DFT results

We ran DFT (PBE) on a sheet of WSeTe (+1.6% biaxial strain in its plane) and found that its lowest zone-centre optic mode frequency (negative when imaginary) is 134.8 cm^-1.
We ran DFT (PBEsol) on ordered Sc0.25Ga0.25Al0.5N in Pm (+0.75% strain applied along the [010] axis) and found that its lowest zone-centre optic mode frequency (negative when imaginary) is 149.8 cm^-1, its average high-frequency dielectric constant is 5.560 and its polarization-averaged long-wavelength refractive index is 2.358.
When B5NP2As2 in R3m is calculated with MACE-MPA-0 (machine-learned potential), the lowest zone-centre optic mode frequency (negative when imaginary) is 88.15 cm^-1.
When HgPb2SeTe2 in P-3m1 is calculated with PET-OMat-S (machine-learned potential), the lowest zone-centre optic mode frequency (negative when imaginary) is 26.64 cm^-1.
We ran MEAM (force field) on MnFe3 in R-3m and found that its lowest zone-centre optic mode frequency (negative when imaginary) is 90.64 cm^-1.
We ran MACE-MPA-0 (machine-learned potential) on FePI in Pmn21 (+1% strain applied along the [010] axis) (remark: doubtful: it relaxed to a cell whose proportions differ from the given one's by over 8%) and found that its lowest zone-centre optic mode frequency (negative when imaginary) is 63.35 cm^-1.
We ran DFT (PBE) on BC2N in P2221 and found that its lowest zone-centre optic mode frequency (negative when imaginary) is 687.7 cm^-1 and its average high-frequency dielectric constant is 5.653.
We ran MACE-MPA-0 (machine-learned potential) on Fe3CoMnNi in P4mm and found that its lowest zone-centre optic mode frequency (negative when imaginary) is 94.34 cm^-1.